compound, space group, system, theory, remark, result
"dehydrated a-SiO2 (strained, exposed Si sites, 1.4 free OH nm⁻²)", -, "surface O atom (bonded to Si, and to C of the adsorbate; 0.2 Å below the adsorbate-free surface's top heavy atom) beside reacted butanal (inserted into a surface Si-O bond), coverage 0.69 per nm²", HSE06 ΔSCF on r2SCAN+rVV10 geometries, "its lab check passed, but had no case like this; one small patch, and a learned potential made the glass; the surface is metastable, as it has a lower form; other products may be lower", BE(O 1s) relative to E_vac of the surface prior to adsorption (single-line experimental calibration) 538.13 eV; O 1s binding energy shift relative to the substrate peak -0.03 eV
diamond cubic Si, #227, "C_i-H_i pair, net spin 1 μB at charge 0 and 0 μB at charge -1", r²SCAN, one charge would lose its carrier to a band; this method missed its lab check, transition level ε(0/-) measured from the VBM 0.81 eV; transition level ε(0/-) measured down from the CBM -0.04 eV
ZnInGaO4, #160, "Zr_Ga, ordered model, charge +1, no free-carrier scattering, 1e20 defects/cm³", r2SCAN + T-matrix and Boltzmann transport, "this method missed its lab check on dopants that give free carriers; the defect's scattering is probably a little low; the real, disordered material conducts heat much less well", mean phonon scattering rate at 0.5 THz due solely to defect-induced IFC changes 0.0042 ns⁻¹; mean phonon scattering rate at 1 THz due solely to defect-induced IFC changes 0.070 ns⁻¹; mean phonon scattering rate at 1.5 THz due solely to defect-induced IFC changes 0.38 ns⁻¹; mean phonon scattering rate at 2 THz due solely to defect-induced IFC changes 1.4 ns⁻¹; mean phonon scattering rate at 3 THz due solely to defect-induced IFC changes 38 ns⁻¹; mean phonon scattering rate at 4 THz due solely to defect-induced IFC changes 25 ns⁻¹
the reaction Ru(CO)2* → Ru(CO)* + CO* on Ru(10-11), -, -, rev-vdW-DF2, this method missed its lab check, activation barrier relative to the adsorbed reactant 0.39 eV